{"compound": "strontium platinum arsenide (SrPtAs2)", "space_group": "Cmcm, No. 63", "method": "r²SCAN", "average QTAIM charge of Sr [e]": 1.45, "average QTAIM charge of Pt [e]": -0.73, "average QTAIM charge of As [e]": -0.36}